First-principles data

r²SCAN+rVV10 gives an unsupported (111) nanosheet comprising 5 cationic layers of orthorhombic Pca21-ZrO2 (polar c axis, 1×2 supercell, 3 OH⁻ adsorbed on the positive surface and as many H⁺ on the negative surface per 92 Å² cell) (remark: not checked against measurements; sensitive to the arrangement of H) an E_vac(P+ face) − E_vac(P− face) of 0.66 eV and an IE shift vs. bare film (from bulk Ev, avg. of both faces) of -1.21 eV.
r²SCAN+rVV10 gives an unsupported (011) nanosheet comprising 6 cationic layers of orthorhombic Pca21-Hf0.5Zr0.5O2 (polarization along the c axis, alternating Hf/Zr layers, bare surfaces) (remark: not checked against measurements; it may have no barrier to the lower form; only metastable) an E_vac(P+ face) − E_vac(P− face) of -0.68 eV.
LDA on r²SCAN+rVV10 geometries predicts that a free-standing (111) film of 5 cation layers cut from polar orthorhombic (Pca21) HfO2 (polar axis c, with 4 × (O replaced by NH) on each face per 45 Å² cell) (remark: not checked against measurements; sensitive to the arrangement of H) has an E_vac(P+ face) − E_vac(P− face) of -1.47 eV.